Computed values

unsupported (111) nanosheet comprising 6 cationic layers of orthorhombic Pca21-ZrO2, polarization along c, 1 OH⁻ added on the face P points toward and 1 H⁺ on the face it points away from, 2 Gd replacing Zr with 1 O vacancy per 46 Å² cell, dopants in the middle of the film; PBEsol on r2SCAN+rVV10 geometries (remark: not checked against measurements; the doped film is only metastable); energy of solution of bixbyite Gd2O3 with formation of monoclinic ZrO2: 0.115 eV per Gd